We ran r2SCAN on ReCo3Al4 [R-3m] and found that its mass density is 8.07 g/cm^3, its signed distance to the hull of all other phases (positive above) is 138 meV/atom, its cohesive energy Ec is 4.87 eV per atom and its DOS(EF) is 0.43 per eV per atom.